DFT results

| Compound | Method | Remark | Result |
|---|---|---|---|
| cubic ScNiSb(100) covered by tetragonal Cu<sub>2</sub>CdSnTe<sub>4</sub>(001) | r2SCAN+rVV10 | - | work of separation 1.89 J/m2; smallest cross-interface atomic separation 2.55 Å; interface dipole (ID) 0.543 eV |
| cubic ZnTe(110) covered by cubic AlSb(110) | r2SCAN+rVV10 | - | work of separation 1.18 J/m2; smallest cross-interface atomic separation 2.59 Å; interface dipole (ID) 0.109 eV |
| orthorhombic K<sub>2</sub>Se<sub>3</sub>(010) covered by cubic MnSe(100) | r2SCAN+rVV10 | - | work of separation 0.556 J/m2; smallest cross-interface atomic separation 2.78 Å; interface dipole (ID) 2.15 eV |
| tetragonal CuGaS<sub>2</sub>(110) covered by rhombohedral LaAlO<sub>3</sub>(11-20) | r2SCAN+rVV10 | - | work of separation 1.34 J/m2; smallest cross-interface atomic separation 1.89 Å; interface dipole (ID) -1.33 eV |
| I-42m Cu2HgGeS4(001) on Fd-3m Si(110), fit 2 | r2SCAN+rVV10 | - | work of separation 1.22 J/m2; smallest cross-interface atomic separation 2.15 Å; interface dipole (ID) -0.324 eV |
| monoclinic La<sub>2</sub>SiO<sub>5</sub>(100) covered by tetragonal Ti<sub>2</sub>N(110) | r2SCAN+rVV10 | this method failed a lab check: work of separation | work of separation 1.55 J/m2 |
| Fm-3m Al(111) on R-3m Ba3V2O8(0001) | r2SCAN+rVV10 | this method failed a lab check: work of separation | work of separation 0.435 J/m2 |
| Fm-3m Al(111) on P63/mmc MoS2(0001) | r2SCAN+rVV10 | this method failed a lab check: work of separation | work of separation 0.478 J/m2 |